Computed values

When Ba vacancy in BaCaO2 (Pnma) is calculated with HSE06 hybrid DFT, the (0/2-) transition level above the valence band is 0.69 eV and the (0/2-) transition level below the conduction band is 3.57 eV.